First-principles data

a free-standing (101) film of 6 cation layers cut from tetragonal (P42/nmc) HfO2, indexed on a 3.6 × 3.6 × 5.2 Å cell, bare, doped with 2 Sc for Hf and 1 O vacancy per 45 Å² cell, dopants in the second cation layer
functional: PBEsol on r²SCAN+rVV10 geometries
remark: not checked against measurements; the doped film is only metastable
solution energy (taking up bixbyite Sc2O3 and giving off monoclinic HfO2): -0.144 eV per Sc
change in E_vac(dopant side) − E_vac(far side) due to doping: -0.85 eV